compound & symmetry & case & functional & remark & calculated E_gap [eV] \\
\hline
lutetium zinc aluminum carbide (LuZnAlC2) & P3m1, no. 156 & - & HSE06 & - & 1.01 \\
ordered Rb0.5Na1.5TaWO6 & R-3m, no. 166 & - & r2SCAN & - & 0.00 \\
MoAsTe2 & P-3m1 & - & HSE06 with spin-orbit coupling & - & 1.01 \\
ordered Sr0.5Ca0.5TaNbO6 & P2/c, no. 13 & - & r2SCANh & - & 5.09 \\
TiAg7Cd3Al3B4 & P3m1 & - & r2SCAN & - & 0.00 \\
BiAsO4 & I41/amd & - & HSE06 & - & 4.86 \\
hafnium tantalum niobium carbide (HfTa10Nb3C7) & P3, no. 143 & - & r2SCAN & - & 0.00 \\
ordered Hf0.5Zr0.5O2 & P2/c, no. 13 & - & HSE06 & - & 6.12 \\
Cd4Mg2LuNaTe8 & P-3m1, no. 164 & - & HSE06 & - & 2.00 \\
AlNaKRbH2F4 & P42/mmc, no. 131 & - & r2SCAN & - & 6.30 \\
CaNb5In4 & P4/mmm & - & r2SCAN & - & 0.00 \\
iron silicide (Fe2Si3) & P-4c2, no. 116 & - & HSE06 & - & 0.70 \\
TaHfSbTeO10 & Imm2, no. 44 & no spin & HSE06 & - & 1.37 \\
niobium nickel telluride (NbNiTe5) & Cmcm, no. 63 & - & r2SCAN+rVV10 & - & 0.00 \\
neodymium samarium oxide (NdSmO3) & R-3, no. 148 & - & HSE06+D3 & 4f levels left out & 5.35 \\
cobalt tin tantalum oxide (CoSnTa2O8) & Cmmm, no. 65 & - & r2SCAN+U & - & 2.42 \\